Simulation summary

| crystal | space group | case | functional | ionisation energy [eV] | lab value |
|---|---|---|---|---|---|
| Cd4TeSe3 | Pmm2 | (010) surface, ending in CdTe over CdSe, from the bulk band edges | DFT-HSE06 | 5.9 | - |
| KHgSbS3 | C2/c | (11-3) surface, ending in half a plane of K over S, from the bulk band edges | DFT-HSE06 | 5.2 | - |
| Y2CS | R-3m | (10-14) surface, ending in Y over CS, from the bulk band edges | DFT-r2SCAN | 3.6 | - |
| (1 1 0)-oriented pyrite-type As₂Pt surface | - | As termination above Pt₂As₂, from the bulk band edges | DFT-HSE06 | 5.2 | - |
| (1 1 0)-oriented ordered AgIn₀.₅Ga₀.₅S₂ surface | I4̄ | S termination above AgIn, from the bulk band edges | DFT-r2SCAN | 6.0 | - |
| (3 1 1̄)-oriented La₂N₂Se surface | C2/c | N termination above La, from the bulk band edges | DFT-HSE06 | 3.1 | - |
| (0001)-oriented As₂SSe₂ surface | R3̄m | Se termination above As, from the bulk band edges | r2SCAN+rVV10 | 5.2 | - |
| (1 1 0)-oriented BO₃Y surface | Cmcm | O termination above B and Y₂BO₅, from the bulk band edges | DFT-r2SCAN | 6.4 | - |
| wittichenite (BiCu₃S₃) | - | (0 1 1) facet, S termination above Cu and S, from the bulk band edges | DFT-r2SCAN | 5.1 | BiCu3S3 (P212121): ionisation energy 4.98 eV (XPS) |
| 21R-SiC | R3m | (01-12) surface, ending in C over Si and C, from the bulk band edges | DFT-HSE06 | 6.5 | SiC (cubic, F-43m): ionisation energy 7 eV (photoemission threshold) |
| sodium silver arsenide Na₂AgAs | Cmcm | (1 0 0) facet, Na termination above AgAs, from the bulk band edges | DFT-HSE06 | 3.0 | - |
| Ti-Au-In compound TiAuIn | F4̄3m | (1 0 0) facet, a half-occupied layer of Au termination above TiIn, from the bulk band edges | DFT-r2SCAN | 4.6 | - |
| (0 0 1)-oriented C₂₈H₂₈Cu₂I₂N₆S₂ surface | P1̄ | 2 H (out of CH₂) termination above a half-occupied layer of H, N, C, C, C, S (out of HS) and CH, from the bulk band edges | r2SCAN+rVV10 | 4.3 | - |
| Ag2HgSiSe2S2 | C2 | (100) surface, ending in half a plane of Ag over Se, from the bulk band edges | DFT-HSE06 | 5.5 | - |
| strontium zirconium telluride Sr₂ZrTe₄ | Pbam | (2 0 1) facet, Sr termination above Te, from the bulk band edges | DFT-HSE06 | 4.3 | - |
| (1 0 0)-oriented ordered MgTe₀.₇₅Se₀.₂₅ surface | P4̄m2 | Mg₂Te₂ termination above Mg₂TeSe, from the bulk band edges | DFT-HSE06 | 6.5 | - |
| (1 1 0)-oriented GaLiO₆Si₂ clinopyroxene surface | C2/c | O termination above GaO, from the bulk band edges | DFT-r2SCAN | 8.5 | - |
| (1 0 1̄)-oriented LiBrO₄·H₂O surface | C2/c | O termination above BrO₂H, from the bulk band edges | DFT-HSE06 | 9.9 | - |
| (1 1 1̄)-oriented Cs₂GeSe₃ surface | C2/m | Cs termination above Se, from the bulk band edges | DFT-HSE06 | 4.8 | - |
| barium silver oxide BaAg₂O₂ | I4₁/amd | (1 0 1) facet, a half-occupied layer of Ag termination above BaO, from the bulk band edges | DFT-HSE06 | 4.5 | - |
| C40 CrSi2 | P6222 | (10-10) surface, ending in half a plane of Cr over 2 Si, from the bulk band edges | DFT-HSE06 | 4.2 | - |
| karrooite (MgO₅Ti₂) | Cmcm | (0 2 3) facet, O termination above O and O, from the bulk band edges | DFT-HSE06 | 8.2 | - |
| BiMoO4F | C2/m | (001) surface, ending in Bi over O2F, from the bulk band edges | DFT-r2SCAN | 7.0 | - |
| Cu2ZnSiTeS3 | Cm | (11-1) surface, ending in half a plane of Zn over S, from the bulk band edges | DFT-r2SCAN | 5.2 | - |